DFT results

O interstitial near the amorphous HfO2/amorphous Al2O3 interface, 1.7 Å deep in the a-Al2O3 layer measured from interface 1, with bonds to 2 Al and 1 Hf when charged +2, and to 3 Al when charged -2 / TASK (remark: one site in one model; a metastable level in HSE06; its depth differs with its charge; the same calculation in HSE06 missed its lab check) / thermodynamic transition level ε(0/-1) relative to the valence band maximum of amorphous HfO2: 1.42 eV
V_O–N complex near the a-HfO2/a-SiO2 interface, a-HfO2 side of interface 1, d = 5.5 Å / DFT-r2SCAN (remark: one site in one model; a metastable level in HSE06; the defect moves or rebonds away from this site; includes a wider rearrangement of the stack; an unsure charge correction; the same calculation in HSE06 missed its lab check) / thermodynamic transition level ε(+4/+3) relative to the valence band maximum of amorphous HfO2: 1.75 eV / thermodynamic transition level ε(+3/+2) relative to the valence band maximum of amorphous HfO2: 1.33 eV